First-principles data

rev-vdW-DF2 run on cyclo-C(C)CCC(C)CHCH adsorbed on Ru(10-15) finished: shortest C-Ru distance (adsorbate C, surface Ru) = 2.04 Å, r_max(C–C), adsorbate-internal bonds = 1.48 Å